Cu2CdSnSe2S2 (Fmm2, orthorhombic) by LDA => heat of formation -0.4 eV per atom
AgGeNO (Pmc21, orthorhombic) by mBEEF => cell volume per atom 15 Å3/atom
ZnSiPSb (Cc), -0.75% biaxial strain in the (001) plane by r²SCAN => E_strain 0.927 meV per atom, mean biaxial stress (tension positive) -0.881 GPa
Sr2LaBiO6 (R-3, rhombohedral), at the lattice parameters of Ca2LaBiO6 by GGA-PBEsol => calculated direct gap Eg,dir 2.771 eV